Task: estimate the HSE06@PBE result for C incorporated on the N sublattice (site 1 of 6) in InGaAl4N6 (Cm) (site fraction 1/24).
Answer: calculated largest gap near E$_F$ 2.059 eV, calculated E$_{gap}$ (HOMO-LUMO) 1.319 eV, total magnetization of the cell 1 μB and max. atomic spin moment m$_s$ 0.176 μB

Task: estimate the HSE result for V$_{Ge}^{×}$ in orthorhombic SnGeO$_4$ (Pnc2) (24-site supercell).
Answer: calculated largest gap near E$_F$ 1.426 eV, calculated E$_{gap}$ (HOMO-LUMO) 1.179 eV, total magnetization of the cell 4 μB and max. atomic spin moment m$_s$ 0.669 μB

Q: What does GGA-PBEsol give for Cu$_{Zn}$ in rock-salt zinc monoxide (Fm$\bar{3}$m) (1 out of 16)?
A: The calculated largest gap near E$_F$ is 0.279 eV and the calculated E$_{gap}$ (HOMO-LUMO) is 0.279 eV.
In the lab, undoped ZnO (P63mc) shows a band gap of 3.37 eV (300 K).

Q: What does GGA-PBE give for cubic LiSrTiH$_6$ (F$\bar{4}$3m)?
A: The calculated largest gap near E$_F$ is 1.533 eV and the calculated E$_{gap}$ (HOMO-LUMO) is 0.000 eV.